[PBEsol] BiGaSeO6 (P312), on the lattice of BiGaTeO6: static k value = 59.7
[PBEsol] NaGaSe2 (sodium gallium selenide) (P-3m1) (remark: doubtful): static k value = 19.5
[r2SCAN] Li3BaSr2P3 (lithium barium strontium phosphide) (R32): static k value = 19.4
[PBEsol] LiCdBO3 (lithium cadmium borate) (P-1): static k value = 8.1